DFT results

| compound | space group | measured | method | result |
|---|---|---|---|---|
| Sr3Al2O6 | P21/c | Sr3Al2O6 (Pa-3): band gap = 6.3 eV | HSE06 | calculated band gap 4.63 eV |
| AgScTe2 | P-421m | - | HSE06 | calculated least direct gap 1.05 eV; calculated band gap with spin-orbit coupling 0.90 eV |
| HfZr2N | Cmc21 | - | r2SCAN | net magnetic moment 0.00 μB/atom |
| Ta2CrB2 | P4/mbm | - | r2SCAN | shear modulus 224 GPa; Young's modulus 536 GPa |